Computed values

Compound  Symmetry  Functional  Elastic shear modulus [GPa]  Modulus of elasticity in tension [GPa]
K8Zn4Ge4O15(O2)  P21  DFT-r2SCAN  28  73
chalcopyrite AgAlS<sub>2</sub>  -  r²SCAN+rVV10  19  52
BaMg<sub>2</sub>Au<sub>4</sub>  I4/mmm  DFT-r2SCAN  26  70
Re<sub>5</sub>RuN<sub>2</sub>  P2/m  DFT-r2SCAN  216  549